Calculated properties

1,3-dimethylimidazol-2-ylidene adsorbed on α-cristobalite SiO2(101) with 4.9 single silanols per nm², coverage 0.61 per nm², reacted: C5H9N2 (with H from the surface, unbound) | r2SCAN+rVV10 | length of the shortest adsorbate-to-surface C-H bond: 1.09 angstrom